r2SCAN+rVV10 gives hexagonal wurtzite AlN containing boron on 25% of cation sites, arranged as whole columns along [0001] (stress-free, Al36B12N48 cell, lowest unconstrained path found for polarization reversal in 48 formula units) a transition-state cell volume normalized per cation site of 18.70 Å³, a c/a ratio at the saddle point of 1.639 and a theoretical energy gap (at the transition state) of 4.23 eV.
r2SCAN+rVV10 gives antipolar orthorhombic Pbca ZrO<sub>2</sub> with an aluminum cation fraction of 6.25% and a compensating oxygen-vacancy concentration of 1.56% of O sites (stress-free, one quasi-random Zr30Al2O63 cell) a unit-cell volume per cation site of 33.31 Å³.